PBEsol on HSE06 geometries gives an In substitutional on Ga next to a vacant N site in wurtzite GaN (space group P6_3mc) (charge 0, spin 1/2, about Cs symmetry, nucleus: Ga with 3 N at 1.95 Å, with the most spin) (remark: the isotropic part lacks core polarization) an isotropic hyperfine parameter a(⁶⁹Ga) of 1076 MHz and a Ga-69 dipolar hyperfine constant A_dip (A∥ = A_iso + 2A_dip) of 46.4 MHz.